Calculated properties

1. single Co adatom on Ta(110) with Bi in a quarter of its top layer: r²SCAN+rVV10 (remark: probably depends on the cell's size; functionals disagree on its spin; the added element's arrangement is assumed) adatom–Ta bond length (shortest) at the lowest-barrier diffusion transition state 2.32 Å, saddle-point height over the outermost atom of the clean surface, lowest-energy hopping path 1.14 Å, net Bader charge at the saddle point of the lowest-energy hopping path -0.31 e, adatom spin moment magnitude (Hirshfeld) at the lowest-barrier hopping saddle point 1.80 Bohr magnetons